Computed values

Calculations on an O atom (bonded to 2 Ga and 1 Zn at 1.83 to 1.94 Å) in amorphous Ga-Zn-O with Ga:Zn = 1:1 (pristine structure from quench run 8) with HSE06 on r2SCAN geometries (remark: such values missed their lab check; a learned potential made the glass) yield a nuclear quadrupole coupling constant C_Q of ¹⁷O of 5.40 MHz. With rev-vdW-DF2//r2SCAN+rVV10, we obtain for the reaction O(g) → O(surface) on O-covered InP(110) at a coverage of 12.2 O atoms/nm², starting from the clean surface (in-plane supercell area: 1.47 nm2) (remark: r2SCAN+rVV10 missed its lab check on metals; a rebuilt layer, which a real surface needn't reach) a mean reaction energy between zero coverage and this coverage of -6.05 eV. With r2SCAN, we obtain for an O atom (bonded to 2 In and 1 Ga; 2.83 Å from the defect) at interstitial H (charge +1; as a hydroxyl; nearest metals In at 2.7 Å, In at 2.7 Å, In at 2.8 Å, Ga at 3.1 Å and In at 3.5 Å) in amorphous In-Ga oxide (In:Ga = 3:1) (remark: not checked against measurements; a learned potential made the glass; without the cell's charged background, about 0.2 eV higher per unit of positive charge; with the core hole its sign may differ) an initial-state O 1s core-level binding energy shift relative to the O average in the defect-free film of -0.07 eV and a defect-induced initial-state shift in the O 1s binding energy of the same atom of 0.09 eV. Calculations on the product complex for the gas-phase ligand-exchange reaction SiF3CH2CH3 + Zn(C2H5)2 → SiF2(CH2CH3)2 + Zn(C2H5)F (total electron spin 0) with ωB97X-D3(BJ) yield a distance between the Zn and F atoms that become bonded in the reaction of 1.79 Å and a Zn-F Mayer bond order (bond formed by the reaction) of 0.70.